First-principles data

With DFT-r2SCAN, we obtain for Ca3 P2 S8 (P3̄m1, No. 164) a cell volume per atom of 22.3 Å^3/atom.

Calculations on NiAu6Zn (P4/mmm) with DFT-r2SCAN yield a magnetization M of 0.01 μ_B/atom.

Calculations on Co2 Nb2 Zn1 (P4/mbm, No. 127) with DFT-r2SCAN yield a K0 of 174 GPa.

With r²SCAN+U, we obtain for NiV2O6·4H2O (C2/c) (remark: elastically unstable) a density of 2.67 g cm⁻³.

Calculations on Co1 Ge1 La2 O6 (P2₁/c, No. 14) with r²SCAN+U yield a shear modulus of 76.0 GPa, a Young modulus of 198 GPa, a Poisson ratio (ν) of 0.30, a density of 7.00 g cm⁻³, a hydrostatic bulk modulus of 164 GPa and a universal anisotropic index of 0.10.

Calculations on P1 Ta2 Ti1 (Cmcm, No. 63) with DFT-r2SCAN yield an EFG Vzz (Ti) of 2.85 ×10²¹ V/m², an EFG asymmetry parameter η at the Ti site of 0.44, an absolute value of eQV_zz/h at the titanium nucleus of 17.0 MHz, a highest NQR transition frequency for Ti of 3.58 MHz, an EFG Vzz (Ta) of -13.6 ×10²¹ V/m² and an EFG asymmetry parameter η at the Ta site of 0.78.

Calculations on ThAsTe (P4/nmm) with r²SCAN+rVV10 yield a 400–700 nm absorption cross section per volume of a sphere in water in the small-particle limit of 8.2 μm²/μm³ and a 700–1350 nm absorption cross section per volume of a sphere in water in the small-particle limit of 12 μm²/μm³.

With DFT-r2SCAN, we obtain for Ag1 O6 Te1 Zr1 (C2/c, No. 15) a me* of 2.40 m_e.

Calculations on RbIrCdH6 (P312) with DFT-r2SCAN yield a shortest Ir–H bond length of 1.66 Å, a shortest Cd–H bond length of 2.16 Å and a shortest Rb–H bond length of 2.68 Å.

With DFT-HSE06, we obtain for Cl6 K1 Mn1 Tl2 (P1̄, No. 2) a calculated min. direct gap of 1.88 eV and a calculated fundamental gap including spin–orbit effects of 1.79 eV.

Calculations on Ag2 Ca1 S4 Te1 (Imma, No. 74) with DFT-r2SCAN yield a Fermi-level DOS including spin-orbit effects of 0.06 per eV per atom.

Calculations on Rb3Mn2GeBr9 (P-3m1) with r²SCAN+U+rVV10 shifted to the HSE06 gap yield a static refractive index n(0) of 1.99, an ion-clamped dielectric constant of 3.96, an index of refraction n for 589 nm light of 2.08, a long-wavelength birefringence of 0.004, a birefringence at 589 nm of 0.010 and an Abbe's number of 14.

With r²SCAN+rVV10, we obtain for Ge1 Mn1 Se3 (P2₁/m, No. 11) a magnetisation μ0M of 0.36 T and a P(EF) of 56 %.

With r²SCAN+rVV10, we obtain for Se8 Sr1 Zr4 (R3̄m, No. 166) a (ρλ)_max (worst transport axis) of 239 ×10⁻¹⁶ Ω m².

With DFT-r2SCAN, we obtain for Ag1 Ge1 Ir1 Sr1 (P4/nmm, No. 129) a colour parameter L* of 74, a CIE a* of 7, a color parameter b* of 6 and a CIELAB chroma C* of 9.

Calculations on As1 P3 Sr6 (P2₁/c, No. 14) with r²SCAN+rVV10 yield an enthalpy of formation of -1.23 eV per atom.

Calculations on Cs1 F6 V1 (R3̄m, No. 166) with DFT-r2SCAN yield an electron effective mass in the ab plane of 18 m_e and an effective electron mass in the c direction of 39 m_e.

With DFT-r2SCAN, we obtain for B1 Ga1 O4 Pb1 (Pnma, No. 62) a Ga 4p electron count per atom (filled states) of 0.8, an occupied Ga 4p band centre relative to the VBM of -4.31 eV, a B 2p electron count per atom (filled states) of 1.1, an occupied B 2p band centre relative to the VBM of -4.54 eV, an O 2p electron count per atom (filled states) of 4.9 and an occupied O 2p band centre relative to the VBM of -2.90 eV.

Calculations on As4 Ca8 H2 O1 (I4/mmm, No. 139) with DFT-r2SCAN yield an electron effective mass in the ab plane of 0.74 m_e and an effective electron mass in the c direction of 1.6 m_e.

With r²SCAN+rVV10, we obtain for RbNaLa2Br8 (P2/m) an EFG Vzz (Rb) of 2.33 ×10²¹ V/m², an EFG asymmetry parameter η at the Rb site of 0.93, an absolute value of eQV_zz/h at the rubidium nucleus of 7.52 MHz, a highest NQR transition frequency for Rb of 4.27 MHz, an EFG Vzz (Na) of 0.81 ×10²¹ V/m² and an EFG asymmetry parameter η at the Na site of 0.33.

Calculations on Ti5Nb (Cmmm) with DFT-r2SCAN yield a shortest Ti–Nb bond length of 2.79 Å and a nearest-neighbour Ti–Ti distance of 2.85 Å.

Calculations on Cs1 K2 Np3 S8 (Pc, No. 7) with r²SCAN+rVV10 yield an average atomic basin volume of cesium from Bader analysis of 40.0 Å³, an average atomic basin volume of potassium from Bader analysis of 23.2 Å³, an average atomic basin volume of neptunium from Bader analysis of 19.3 Å³ and an average atomic basin volume of sulfur from Bader analysis of 35.1 Å³.

With DFT-r2SCAN, we obtain for Ag1 Au1 Ca4 Pd2 (R3̄m, No. 166) an interband contribution to ε2 at 0.5 eV of 13, an interband contribution to ε2 at 0.75 eV of 13, an interband contribution to ε2 at 1 eV of 18, an interband contribution to ε2 at 1.25 eV of 22, an interband contribution to ε2 at 1.5 eV of 25 and an interband contribution to ε2 at 2 eV of 7.9.

With r²SCAN+U, we obtain for Cl8 In1 Pu1 Sn2 (P1̄, No. 2) a shortest Sn–Cl bond length of 2.52 Å, a shortest Pu–Cl bond length of 2.72 Å and a shortest In–Cl bond length of 3.12 Å.

With DFT-r2SCAN, we obtain for Ca1 Ga1 Ge2 Pd1 (I4mm, No. 107) an EFG Vzz (Ca) of 1.02 ×10²¹ V/m², an EFG asymmetry parameter η at the Ca site of 0.00, an absolute value of eQV_zz/h at the calcium nucleus of 1.00 MHz, a highest NQR transition frequency for Ca of 0.215 MHz, an EFG Vzz (Pd) of -1.72 ×10²¹ V/m² and an EFG asymmetry parameter η at the Pd site of 0.00.

Calculations on Pd5 Sc4 Ti1 (P4/mmm, No. 123) with DFT-r2SCAN yield a K0 of 126 GPa.

With DFT-r2SCAN, we obtain for Nb4 Rh1 W1 (P2/m, No. 10) a mean Bader charge on niobium atoms of 0.53 e, a mean Bader charge on tungsten atoms of -0.82 e and a mean Bader charge on rhodium atoms of -1.30 e.

With DFT-r2SCAN, we obtain for TlCdZrF7 (Cmcm) an electron effective mass mn* (density of states) of 1.7 m_e, a 300 K effective density of conduction-band states NC of 5.6e+19 cm^-3, an energy separation to the next conduction band of 0.50 eV, a mh* of 5.5 m_e, a hole density-of-states effective mass of 11 m_e and a hole effective density of states (Nv) at room temperature of 9.5e+20 cm^-3.

With r²SCAN+rVV10, we obtain for Br4 Cl2 K2 Pd1 (C2/m, No. 12) a hole effective mass along the b axis of 0.72 m_e, a c-axis hole effective mass of 0.88 m_e and a hole effective mass along a* of 35 m_e.

With DFT-r2SCAN, we obtain for MnRuSn4 (I4/mcm) a shortest Mn–Ru bond length of 2.80 Å and a shortest Ru–Sn bond length of 2.82 Å.

With DFT-r2SCAN, we obtain for F6 K2 Na1 Pb1 (P2₁/c, No. 14) a mean Bader charge on potassium atoms of 0.90 e, a mean Bader charge on sodium atoms of 0.90 e, a mean Bader charge on lead atoms of 1.95 e and a mean Bader charge on fluorine atoms of -0.78 e.

Experimentally, Ca3N2 (Ia-3) has a band gap of 1.55 eV (α, anti-bixbyite). Calculations on anti-bixbyite Ca₃N₂ with GW (G0W0@r²SCAN) yield a calculated electronic band gap of 2.19 eV.